ordered Mo₀.₅W₀.₅N in #156, +1% (101̄0) biaxial strain, out-of-plane dimension fixed by DFT (PBE) -> density of states within about 0.4 eV of the Fermi level 0.478 states/eV per atom, energy relative to the unstrained cell 5.604 meV/atom, mean in-plane stress, positive in tension 8.642 GPa
In in #166 by DFT (LDA) -> density of states within about 0.4 eV of the Fermi level 0.411 states/eV per atom, highest zone-centre vibration of the computed cell 140.3 cm⁻¹
NiCu in Pmma by DFT (PBEsol) (remark: doubtful) -> density of states within about 0.4 eV of the Fermi level 1.097 states/eV per atom
TiTaNbCo9 in P4mm, -2% biaxial strain in the (001) plane by DFT (PBEsol) -> density of states within about 0.4 eV of the Fermi level 1.141 states/eV per atom
MnFeCoNi in Pmm2, +1.6% uniaxial strain along [100] by DFT (PBEsol) -> density of states within about 0.4 eV of the Fermi level 1.234 states/eV per atom, largest spin moment on one atom 2.400 μB, energy relative to the unstrained cell 2.190 meV/atom, uniaxial stress, positive in tension 4.235 GPa
YScV₂Si₄S₄ in #107, (001) in-plane biaxial strain of +2.4% by RPBE -> density of states within about 0.4 eV of the Fermi level 0.477 states/eV per atom
Al₄HfZrC₅ in #160, +2.4% (0001) biaxial strain, out-of-plane dimension fixed by rSCAN -> density of states within about 0.4 eV of the Fermi level 0.140 states/eV per atom
W2ReO9 in P4/mmm by DFT (PBEsol) -> density of states within about 0.4 eV of the Fermi level 0.139 states/eV per atom
RuCoPt2Si8 in P4mm by DFT (PBEsol) -> density of states within about 0.4 eV of the Fermi level 0.295 states/eV per atom
W₃ReS₄Se₄ in #156 by PBE+D3(BJ) -> density of states within about 0.4 eV of the Fermi level 0.236 states/eV per atom
ordered Ni₂Ge₀.₂₅Si₀.₇₅ in #44, at 4 gigapascals by AM05 -> density of states within about 0.4 eV of the Fermi level 0.500 states/eV per atom
thiospinel CuIr₂S₄, (001) in-plane biaxial strain of -1.5% by DFT (PBE) (remark: doubtful) -> density of states within about 0.4 eV of the Fermi level 0.498 states/eV per atom
NbTi2MoS8 in P-6m2 by PBE+D3(BJ) -> density of states within about 0.4 eV of the Fermi level 0.405 states/eV per atom
C14 Laves phase NbFe2 in P63/mmc, -1.5% biaxial strain in the (0001) plane by TPSS (remark: doubtful) -> density of states within about 0.4 eV of the Fermi level 1.146 states/eV per atom, spin polarisation near the Fermi level 7.22 %, largest spin moment on one atom 1.375 μB
NbSiC₂ in #156, uniaxial [112̄0] strain of -1% by DFT (PBEsol) -> density of states within about 0.4 eV of the Fermi level 0.250 states/eV per atom, energy relative to the unstrained cell 1.171 meV/atom, uniaxial stress, positive in tension -2.893 GPa
MgCuO2 in Amm2 by DFT (PBE) -> density of states within about 0.4 eV of the Fermi level 0.420 states/eV per atom, spin polarisation near the Fermi level -10.74 %, largest spin moment on one atom 0.409 μB